DFT results

We ran HSE on monoclinic In3Al3AsN4Sb [Cm] (remark: doubtful: it includes the strain energy of another functional's geometry) and found that its energy of mixing from In3Al3As5Sb and In3Al3N5Sb in the Cm structure is 95.83 meV/atom.